Simulation summary

zinc-blende Si0.5Ge0.5, C-H pair (C(Si)–H(i)), an ordered alloy, charge 0, C3v symmetry, local vibrational mode: the highest of 4, mainly a stretch of C-H; r²SCAN; isotope shift of the harmonic wavenumber (D in place of the defect's H): -720.9 cm-1; harmonic H/D wavenumber ratio (D in place of the defect's H): 1.362; isotope shift of the harmonic wavenumber (¹³C in place of ¹²C at the defect's C): -7.9 cm-1
pristine (10-10)-oriented slab of wurtzite-phase ZnO, surface Zn atom (bonded to 3 O, and to O of the adsorbate; level with the adsorbate-free surface's top heavy atom) beside reacted acetic acid (split into C2H3O2 (on Zn) and H (on O)), adsorbed at a surface density of 0.75 × 10¹⁴ per cm²; r²SCAN+rVV10 (remark: other products may be lower); shortest bond length Zn-O: 1.93 Å; longest bond length Zn-O: 2.07 Å; bond length Zn-O (to the adsorbate): 1.93 Å